Simulation summary

Pb4AuRb3 (space group Pmmn, orthorhombic) by r2SCAN => formation energy -0.37 eV per atom
FeBaO2F (space group P4/mmm, tetragonal), double counting: following, kelvin: 600 by PBEsol+DMFT at 600 K => proportion of states on the magnetic ions at the poorer edge of the DMFT band gap, defined as 0 if the gap is absent or set by a broad band 51 %
CrSCl (chromium sulfide chloride) (space group Pmmn, orthorhombic), start: r²SCAN by DFT (r2SCAN) => band gap of the r2SCAN starting point for G0W0 1.04 eV
MnSnTe2 (space group I41/amd) by r2SCAN => cell volume per atom 28.7 Å^3/atom
GaNiF6 (space group R-3, rhombohedral), element: Ni by PBEsol+U+V => mean Hubbard parameter U from linear-response calculations 7.15 eV, metal–ligand Hubbard ⟨V⟩ (LR) 1.31 eV, d-state share of the valence band edge calculated with PBEsol+U+V 4 %
OsZrP (space group Pnma, orthorhombic) by r2SCAN => formation energy -1.03 eV per atom
Cs3P11 (space group Pbcn, orthorhombic) by HSE06 => magnetic moment per atom 0.00 μB/atom
Rb2SnAs2 (space group Ibam) by r2SCAN+rVV10 => mass per unit volume 4.07 g cm⁻³, decomposition energy ΔEd (compound minus competing phases) -7 meV per atom, E_coh 2.80 eV per atom
Fe2Pb2O5 (space group P4mm, tetragonal) by r2SCAN+U => formation energy -1.43 eV per atom
P4S5 (tetraphosphorus pentasulfide) (space group P2_1/m, monoclinic), gap: HSE06, wavelength: 589, thickness: 500 by r2SCAN+D4 with independent particles and HSE06's gap, at 589 nm => refractive index n at 589 nm (below the direct band gap) 2.60, refractive-index anisotropy Δn at 589 nm (when below the direct energy gap) 0.264
Fe2KSe3 (space group Cmcm, orthorhombic) by r2SCAN => modulus of elasticity in shear 10 GPa, elastic modulus 25 GPa
BeNiSi (space group Pnma, orthorhombic) by r2SCAN => cell volume per atom 12.6 Å^3/atom